We ran RPBE on SiH3(ads) on clean Rh(111) (coverage 1.01 per nm², reacted: split into SiH (on Rh) and 2 × H (on Rh), 2 Si-H bonds opened) and found that its shortest Si-Rh bond length between adsorbate and surface is 2.31 Å.